[HSE06 hybrid DFT] m-HfO2, La-on-Hf substitution neighboring a Li interstitial defect, charge +2, spin 1, about C1 symmetry, nucleus: Li with 5 O at 1.80 to 2.26 Å and 3 Hf at 2.51 to 2.78 Å, part of the defect, 2.03 Å from the atom with the most spin: contact hyperfine coupling to the lithium-7 nucleus = -2.30 MHz, ⁷Li dipolar hyperfine coupling T (A∥ = a_iso + 2T) = -0.81 MHz, quadrupole coupling constant χ(⁷Li) = 0.20 MHz, quadrupole asymmetry parameter = 0.55, spin density integrated over the atom's Voronoi cell = -0.008 electrons, integrated s spin density inside the atomic PAW sphere = -0.001 electrons